{"compound": "SnCdNa2S4(100) slab", "space_group": "#82", "system": "12.9 Å thick film", "method": "r2SCAN meta-GGA", "ionization energy [eV]": 6.18}